{"compound": "VFeAl", "space_group": "No. 107", "method": "r2SCAN", "ΘCW [K]": -511}